LaNi3Cu [Imma] by r2SCAN meta-GGA => lanthanum electric field gradient (V_zz) -1.11 ×10²¹ V/m², lanthanum electric field gradient (EFG) asymmetry parameter 0.18, magnitude of C_Q(La) 5.51 MHz, frequency of the uppermost La NQR line 1.18 MHz, copper electric field gradient (V_zz) -6.57 ×10²¹ V/m², copper electric field gradient (EFG) asymmetry parameter 0.28
Hf2GaAl6 [#12] by r2SCAN meta-GGA => hafnium electric field gradient (V_zz) -11.7 ×10²¹ V/m², hafnium electric field gradient (EFG) asymmetry parameter 0.64, magnitude of C_Q(Hf) 952 MHz, frequency of the uppermost Hf NQR line 195 MHz, gallium electric field gradient (V_zz) 11.7 ×10²¹ V/m², gallium electric field gradient (EFG) asymmetry parameter 0.04
Ag2CuAlO4 [#10] by r2SCAN+U => copper electric field gradient (V_zz) -0.75 ×10²¹ V/m², copper electric field gradient (EFG) asymmetry parameter 0.06, magnitude of C_Q(Cu) 4.01 MHz, frequency of the uppermost Cu NQR line 2.01 MHz, aluminum electric field gradient (V_zz) 1.05 ×10²¹ V/m², aluminum electric field gradient (EFG) asymmetry parameter 0.20
La2GeBi [#63] by r2SCAN+rVV10 => germanium electric field gradient (V_zz) -13.4 ×10²¹ V/m², germanium electric field gradient (EFG) asymmetry parameter 0.22, magnitude of C_Q(Ge) 63.5 MHz, frequency of the uppermost Ge NQR line 10.5 MHz, bismuth electric field gradient (V_zz) -1.83 ×10²¹ V/m², bismuth electric field gradient (EFG) asymmetry parameter 0.19
TbCo4B [#191] by r2SCAN meta-GGA => boron electric field gradient (V_zz) -0.49 ×10²¹ V/m², boron electric field gradient (EFG) asymmetry parameter 0.45, magnitude of C_Q(B) 0.479 MHz, frequency of the uppermost B NQR line 0.247 MHz
La3PaS7 [#63] by r2SCAN+rVV10 => protactinium electric field gradient (V_zz) 39.4 ×10²¹ V/m², protactinium electric field gradient (EFG) asymmetry parameter 0.15
La2MgAu4Ge3 [#115] by r2SCAN meta-GGA => lanthanum electric field gradient (V_zz) -6.25 ×10²¹ V/m², lanthanum electric field gradient (EFG) asymmetry parameter 0.96, magnitude of C_Q(La) 31.1 MHz, frequency of the uppermost La NQR line 6.01 MHz, magnesium electric field gradient (V_zz) -0.83 ×10²¹ V/m², magnesium electric field gradient (EFG) asymmetry parameter 0.00
LaZn4Si3 [#123] by r2SCAN meta-GGA => lanthanum electric field gradient (V_zz) 3.06 ×10²¹ V/m², lanthanum electric field gradient (EFG) asymmetry parameter 0.00, magnitude of C_Q(La) 15.2 MHz, frequency of the uppermost La NQR line 3.26 MHz, zinc electric field gradient (V_zz) -2.61 ×10²¹ V/m², zinc electric field gradient (EFG) asymmetry parameter 0.01
RuAuAl2 [#65] by r2SCAN meta-GGA => ruthenium electric field gradient (V_zz) -4.09 ×10²¹ V/m², ruthenium electric field gradient (EFG) asymmetry parameter 0.82, magnitude of C_Q(Ru) 45.4 MHz, frequency of the uppermost Ru NQR line 12.4 MHz, aluminum electric field gradient (V_zz) -1.99 ×10²¹ V/m², aluminum electric field gradient (EFG) asymmetry parameter 0.75
ScCuSi [#186] by r2SCAN meta-GGA => scandium electric field gradient (V_zz) -0.93 ×10²¹ V/m², scandium electric field gradient (EFG) asymmetry parameter 0.00, magnitude of C_Q(Sc) 4.96 MHz, frequency of the uppermost Sc NQR line 1.06 MHz, copper electric field gradient (V_zz) 0.93 ×10²¹ V/m², copper electric field gradient (EFG) asymmetry parameter 0.00
Y6GeAs2S3 [#12] by r2SCAN meta-GGA => germanium electric field gradient (V_zz) 0.80 ×10²¹ V/m², germanium electric field gradient (EFG) asymmetry parameter 0.42, magnitude of C_Q(Ge) 3.77 MHz, frequency of the uppermost Ge NQR line 0.619 MHz, arsenic electric field gradient (V_zz) 1.80 ×10²¹ V/m², arsenic electric field gradient (EFG) asymmetry parameter 0.19
CsTlSO4 [#63] by r2SCAN meta-GGA => sulfur electric field gradient (V_zz) 0.64 ×10²¹ V/m², sulfur electric field gradient (EFG) asymmetry parameter 0.76, magnitude of C_Q(S) 1.07 MHz, frequency of the uppermost S NQR line 0.586 MHz